Calculated properties

formula & theory & remark & excess energy of Ar on a substitutional site over the most favorable Ar configuration there [eV] & energy of the Ar_Ru–V_Ru pair relative to the most stable Ar state there [eV] \\
\hline
bulk diffusion of Ar in Ru & RPBE & the same calculation in r2SCAN missed its lab check & 0.00 & 0.64 \\